DFT results

Sn$_2$GeSi$_3$N$_8$ (space group #6) was studied in PBE, where its formation energy per atom equals -0.36 eV/atom.